formula	system	method	remark	Zr 3d5/2 binding energy shift relative to the substrate peak [eV]
bare (-111) surface of monoclinic ZrO<sub>2</sub>	surface Zr atom (bonded to 6 O, and to Cl of the adsorbate; 1.3 Å below the adsorbate-free surface's top heavy atom; one of 4 alike) beside reacted GeCl4 (split into Cl3Ge (on O and Zr) and Cl (on Zr)), 0.75 nm⁻² coverage	HSE06 ΔSCF on r²SCAN+rVV10 geometries	its lab check passed, but had no case like this; other products may be lower; less sure for a transition metal in a compound	0.06